Simulation summary

compound & case & functional & remark & result \\
\hline
transfer of N(CH₃)₂ from adsorbed Mo(N(CH₃)₂) onto the Si-terminated Mo₅Si₃(110) surface leaving Mo as an adatom & - & r²SCAN+rVV10//rev-vdW-DF2 & the same calculation in rev-vdW-DF2 missed its lab check & barrier height from the adsorbed reactant to the transition state 1.45 eV \\
the reaction CH3C(CH3)C(CH3)CH3* → CH3C(CH2)C(CH3)CH3* + H* on Ru(10-11) & - & r²SCAN+rVV10//rev-vdW-DF2 & the same calculation in rev-vdW-DF2 missed its lab check & barrier height from the adsorbed reactant to the transition state 0.20 eV; saddle-point energy with respect to the gaseous reactant -1.63 eV \\
splitting of chemisorbed CH₃I into adsorbed CH₃ and an iodine adatom on Si-terminated CoSi₂(111) & - & optB88-vdW//rev-vdW-DF2 & the same calculation in rev-vdW-DF2 missed its lab check & barrier height from the adsorbed reactant to the transition state 0.70 eV; saddle-point energy with respect to the gaseous reactant 0.28 eV \\
reaction AlCpCl2* → AlCpCl* + Cl* on Al/Co-terminated CoAl(110) & - & rev-vdW-DF2 & this method missed its lab check & barrier height from the adsorbed reactant to the transition state 0.07 eV; saddle-point energy with respect to the gaseous reactant -3.14 eV \\
the reaction CH3C(C)CH2* → CH3C(C)CH* + H* on Rh(111) & - & r²SCAN+rVV10//rev-vdW-DF2 & the same calculation in rev-vdW-DF2 missed its lab check; the slab's lower magnetic state isn't used & barrier height from the adsorbed reactant to the transition state 0.47 eV \\
elementary step *SiF₃ → *SiF₂ + *F on the Si/Ti-terminated (131) facet of TiSi₂ (C54 structure, a < b < c) & - & optB88-vdW//rev-vdW-DF2 & the same calculation in rev-vdW-DF2 missed its lab check & barrier height from the adsorbed reactant to the transition state 0.12 eV \\
reaction MoO(PhEt)* → MoO* + PhEt* on Mo(110) & PhEt: ethylbenzene & r²SCAN+rVV10//rev-vdW-DF2 & the same calculation in rev-vdW-DF2 missed its lab check; the saddle has no imaginary mode on a rigid slab & barrier height from the adsorbed reactant to the transition state 0.71 eV \\
Nb(N(CH₃)₂)3(ad) → Nb(N(CH₃)₂)2(ad) + N(CH₃)₂(ad) on NbSi₂(101̄2) (Si-terminated) & - & optB88-vdW//rev-vdW-DF2 & the same calculation in rev-vdW-DF2 missed its lab check; the surface itself rearranges; the barrier may be too low, as DFT didn't follow the whole path & barrier height from the adsorbed reactant to the transition state 0.99 eV \\
reaction EtCpH* → (EtCp)* + H* on Al/Ir-terminated IrAl(110) & EtCpH: 1-ethylcyclopentadiene & RPBE//rev-vdW-DF2 & - & barrier height from the adsorbed reactant to the transition state 1.11 eV; saddle-point energy with respect to the gaseous reactant 0.52 eV \\
elementary step Sc(C₂H₅)Cl₂* → ScCl₂* + C₂H₅* on Al₃Sc(111) with mixed Al/Sc termination & - & optB88-vdW//rev-vdW-DF2 & the same calculation in rev-vdW-DF2 missed its lab check; a stray imaginary mode, so a lower structure may lie near & barrier height from the adsorbed reactant to the transition state 0.61 eV \\
formation of NH* and an adsorbed nitrogen atom from NHN* on nitrogen/titanium-terminated TiN(100) & - & rev-vdW-DF2 & this method missed its lab check; a much lower path may exist & barrier height from the adsorbed reactant to the transition state 1.87 eV \\
the reaction MoOI2* → MoI2* + O* on Si-terminated Mo3Si(110) & - & RPBE//rev-vdW-DF2 & the saddle has no imaginary mode on a rigid slab & barrier height from the adsorbed reactant to the transition state 0.84 eV \\
elementary step CH₂CHCH* + * → CHCHCH* + H* on tetragonal MoSi₂(112) with Si termination & - & rev-vdW-DF2 & this method missed its lab check & barrier height from the adsorbed reactant to the transition state 1.42 eV \\
bond scission of adsorbed BHCl₂ that gives BHCl* and Cl* on copper (111) & - & RPBE//rev-vdW-DF2 & the reactant is unbound in this method, so this means little & barrier height from the adsorbed reactant to the transition state 0.25 eV \\
Al(CH₃)Br* ⟶ Al(CH₃)* + Br* at the Al-terminated (110) facet of γ-phase TiAl & - & RPBE//rev-vdW-DF2 & - & barrier height from the adsorbed reactant to the transition state 0.09 eV \\
splitting of chemisorbed TaCl₄ into adsorbed TaCl₃ and a chlorine adatom on Al-terminated Al₃Ta(110) & - & r²SCAN+rVV10//rev-vdW-DF2 & the same calculation in rev-vdW-DF2 missed its lab check; the program warned about an electronic state & barrier height from the adsorbed reactant to the transition state 0.66 eV \\
decomposition of chemisorbed or physisorbed SiClF₂ to surface-bound SiClF and F on Ni/Si-terminated NiSi(111) & - & optB88-vdW//rev-vdW-DF2 & the same calculation in rev-vdW-DF2 missed its lab check & barrier height from the adsorbed reactant to the transition state 0.72 eV \\
reaction Ru(acac)2(CO)* → Ru(acac)(CO)* + acac* on Ru/Si-terminated CsCl-type RuSi(110) & acac: acetylacetonate & rev-vdW-DF2 & this method missed its lab check & barrier height from the adsorbed reactant to the transition state 0.38 eV \\
splitting of chemisorbed RuCl(CO)₃ into adsorbed Ru(CO)₃ and a chlorine adatom on Al-terminated RuAl(100) & - & rev-vdW-DF2 & this method missed its lab check & barrier height from the adsorbed reactant to the transition state 0.14 eV \\
elementary step Ni(C₂H₄)Cl* → NiCl* + C₂H₄* on NiAl(110) with mixed Al/Ni termination & - & rev-vdW-DF2 & this method missed its lab check; only an estimate, as no saddle converged & barrier height from the adsorbed reactant to the transition state 0.96 eV \\
surface reaction O₂(ad) → 2 O(ad) on Ir(111) with coadsorbed CH₂CHCH₂ (2.9 nm⁻²) & 1.03 nm² cell & RPBE//rev-vdW-DF2 & - & barrier height from the adsorbed reactant to the transition state 0.11 eV; reverse activation energy relative to the separately adsorbed products 2.24 eV; E_TS(covered) − E_TS(clean), both relative to the gas phase 0.00 eV \\
ring opening of adsorbed cyclo[CCCHCHCH] to adsorbed CCHCHCHC on the mixed Al/Rh-terminated RhAl(110) surface & - & rev-vdW-DF2 & this method missed its lab check & barrier height from the adsorbed reactant to the transition state 0.88 eV \\
splitting of chemisorbed CH₃CH₂C into adsorbed CH₃CHC and a hydrogen adatom on Si-terminated NiSi₂(111) & - & optB88-vdW//rev-vdW-DF2 & the same calculation in rev-vdW-DF2 missed its lab check & barrier height from the adsorbed reactant to the transition state 0.86 eV \\
bond scission of adsorbed BHCl that gives BCl* and H* on nickel (111) & - & optB88-vdW//rev-vdW-DF2 & the same calculation in rev-vdW-DF2 missed its lab check & barrier height from the adsorbed reactant to the transition state 0.07 eV \\
reaction TaF* → Ta* + F* on N-terminated ε-TaN(10-11) & - & RPBE//rev-vdW-DF2 & - & barrier height from the adsorbed reactant to the transition state 1.43 eV \\
cyclo[C(CH₂CH₃)(SiH₂)CHCHCHCH]* → cyclo[C(CH₂CH₃)(SiH)CHCHCHCH]* + H* on Ni-terminated δ-Ni₂Si(100) (axes b < a < c) & - & rev-vdW-DF2 & this method missed its lab check & barrier height from the adsorbed reactant to the transition state 0.20 eV \\
bond scission of adsorbed CH₃N(CH₃)CH₂CHN(CH₃)CH₃ that gives CH₃N(CH₃)CH₂CN(CH₃)CH₃* and H* on cobalt (0001) & - & r²SCAN+rVV10//rev-vdW-DF2 & the same calculation in rev-vdW-DF2 missed its lab check & barrier height from the adsorbed reactant to the transition state 0.61 eV \\
the reaction CH3CH2CH* → CH3CH2C* + H* on Sc/Si-terminated ScSi(010) (axes c < a < b) & - & rev-vdW-DF2 & this method missed its lab check; the program warned about an electronic state & barrier height from the adsorbed reactant to the transition state 0.88 eV \\
reaction Mo(C6H6)* → Mo(cyclo[CCHCHCHCHCH])* + H* on Mo/N-terminated β-Mo2N(001) & - & rev-vdW-DF2 & this method missed its lab check & barrier height from the adsorbed reactant to the transition state 0.73 eV \\
the reaction TiBr2* → TiBr* + Br* on Al-terminated Al3Ti(110) & - & r²SCAN+rVV10//rev-vdW-DF2 & the same calculation in rev-vdW-DF2 missed its lab check; the program warned about an electronic state & barrier height from the adsorbed reactant to the transition state 0.68 eV \\